Computed values

According to r2SCAN+U, K2PuW3O12 (R-3m, No. 166) has a n(W 5d) per atom summed over filled states of 2.9, a centre of gravity of the occupied W 5d states with respect to the top of the valence band of -4.93 eV, a n(O 2p) per atom summed over filled states of 4.8 and a centre of gravity of the occupied O 2p states with respect to the top of the valence band of -3.05 eV.